Computed values

Calculations on a neutral Sn vacancy in SrAu2ZnSn in I-4m2 (25-atom cell, from the pure elements) with r2SCAN+SOC (remark: doubtful: it includes the strain energy of another functional's geometry) yield a formation energy E_f of 1.38 eV.
With r²SCAN, we obtain for a neutral Pb interstitial in Pt5PbSi in P4/mmm (28-atom cell, from the pure elements) a formation energy E_f of 4.18 eV.